DFT results

At the r2SCAN+rVV10 level, the etch step CF4(g) → CF3 (on 3 Ni) + F (on 2 Ni) (CF4 breaking its C-F bond) on clean (100) surface of nickel (periodic surface cell, 0.96 nm² in area) shows a r(F-C) at the TS, bond broken of 1.94 angstrom and an ω_imag at the TS, lower bound on its absolute value of 365 cm^-1.